First-principles data

optB88-vdW gives the (10-10) surface of hcp Ba in P63/mmc (15.0 Å film) an electron work function of 2.51 eV. When Ba (Im-3m) is measured, the work function is 2.5 eV (approximate value, photoelectric). GGA-PBEsol predicts that the (100) surface of TaNb3C2 in Pmn21 (9.2 Å film) has an electron work function of 3.52 eV. r²SCAN gives V4SiSe8(001) surface in F-43m, cubic (10.0 Å thick film) (remark: doubtful) an electron work function of 4.87 eV. optPBE-vdW predicts that Ga2InRhSc4(11-20) surface in R-3m, rhombohedral (7.1 Å thick film) has an electron work function of 4.09 eV. HSE predicts that MoV3(110) surface in Fm-3m, cubic (4.2 Å thick film) has an electron work function of 4.69 eV. GGA-PBEsol predicts that IrGe4(001) surface in Ccce, orthorhombic (8.5 Å thick film) has an electron work function of 4.57 eV. HSE predicts that a (100)-oriented slab of AlPdMg4 (~10 Å thick, outermost Mg replaced by Ag) (remark: doubtful) has an electron work function of 4.30 eV. HISS predicts that AuTa8(001) surface in I4/mmm, tetragonal (3.4 Å thick film) has an electron work function of 3.85 eV. HSE predicts that a freestanding sheet of CrV3Se8 in R-3m, rhombohedral (1 layer thick) (remark: doubtful) has an electron work function of 5.77 eV. HSE gives Ag2RhMg6(0001) surface in P-3m1, trigonal (8.7 Å thick film) (remark: doubtful) an electron work function of 3.02 eV. r²SCAN+SOC predicts that W5V4Nb(110) surface in P4/mmm, tetragonal (6.5 Å thick film) has an electron work function of 4.85 eV. r²SCAN+SOC predicts that Y4MgTe5(100) surface in I4/m, tetragonal (9.6 Å thick film) has an electron work function of 3.06 eV. GGA-PBEsol gives a (100)-oriented slab of chromium monoboride (~9 Å thick, outermost Cr replaced by Ta) an electron work function of 4.73 eV. HSE gives Ir2Mo(100) surface in Pnma, orthorhombic (7.1 Å thick film) an electron work function of 4.96 eV. r²SCAN predicts that Ir4YGe6(100) surface in I-42m, tetragonal (9.9 Å thick film) has an electron work function of 4.67 eV. r²SCAN predicts that ZnIr2Zr(110) surface in Fm-3m, cubic (6.6 Å thick film) has an electron work function of 4.49 eV. r²SCAN predicts that Ir2EuSi2(100) surface in I4/mmm, tetragonal (6.1 Å thick film) has an electron work function of 4.21 eV. GGA-PBEsol predicts that Al2Ti(010) surface in Pmmn, orthorhombic (3.7 Å thick film) has an electron work function of 3.85 eV. r²SCAN+D3(BJ)-ATM predicts that NbTi5(010) surface in Amm2, orthorhombic (8.2 Å thick film) has an electron work function of 3.35 eV. HSE gives a (100) film of WPd3 (about 9 Å thick ({0001} on the underlying hexagonal axes)) an electron work function of 5.10 eV. LDA+SOC predicts that the (010) surface of AuAl in Pnma (7.0 Å film) has an electron work function of 4.51 eV. r²SCAN predicts that Cu2PuSi2(100) surface in I4/mmm, tetragonal (3.9 Å thick film) (remark: not the ground state) has an electron work function of 3.92 eV. GGA-PBEsol gives a (010)-oriented slab of BiPd4Pt (approximately 8 Å thick, indexed in the ordered unit cell, with Ni on the outermost Pd sites) an electron work function of 4.64 eV. r²SCAN gives AlCu2TeSe2(100) surface in Cmc2_1, orthorhombic (5.9 Å thick film) an electron work function of 5.62 eV. GGA-PBEsol gives In2CuPd3(110) surface in P4/mmm, tetragonal (6.9 Å thick film) an electron work function of 4.70 eV. HSE predicts that Zr3Fe2Si4(010) surface in C2/m, monoclinic (7.8 Å thick film) has an electron work function of 4.26 eV. HSE gives AlNi2Mg(110) surface in P4/mmm, tetragonal (6.1 Å thick film) an electron work function of 4.35 eV. HSE predicts that CuTiHf(100) surface in P4/nmm, tetragonal (7.6 Å thick film) has an electron work function of 3.36 eV. GGA-PBEsol predicts that the (10-10) surface of Ti2CuAl3 in P63/mmc (13.3 Å film) has an electron work function of 4.17 eV. GGA-PBEsol predicts that Mo2Ti3WC6(100) surface in C2/m, monoclinic (4.6 Å thick film) has an electron work function of 4.14 eV. GGA-PBEsol predicts that Sn4PtIr(101) surface in P4/mmm, tetragonal (14.8 Å thick film) has an electron work function of 4.31 eV. GGA-PBEsol gives a (100) film of TaGeSb (about 7 Å thick (on the ordered crystal's own axes), with V for the outermost Ta) an electron work function of 4.53 eV.